First-principles data

crystal & space group & system & functional & directionally averaged κ$_L$ at 300 K from the r2SCAN phonon BTE with one element's mass altered [W/(m K)] & largest principal value of the r2SCAN BTE lattice thermal conductivity tensor at 300 K with the mass of one element artificially altered [W/(m K)] & lowest directional κ$_L$ at 300 K (r2SCAN, phonon BTE, mass of one element altered) [W/(m K)] & ratio of κ$_{ph}$ along the most conductive direction to that along the least conductive at 300 K with one element assigned a different mass (Boltzmann transport, r²SCAN meta-GGA) & κ$_{lat}$ (avg., isotopically pure, 300 K, r2SCAN-BTE, mass of one element modified) [W/(m K)] & mean fractional linewidth ⟨Γ/ω⟩ at T = 300 K from the phonon BTE (r2SCAN, one element assigned a different mass) [%] \\
\hline
Mg$_4$TeSe$_2$S & I-42m & temperature: 300, mass of: Mg, mass: 65.4 & Boltzmann equation in r²SCAN, with Mg's mass set to 65.4 & 8.82 & 8.89 & 8.66 & 1.03 & 9.22 & 0.95 \\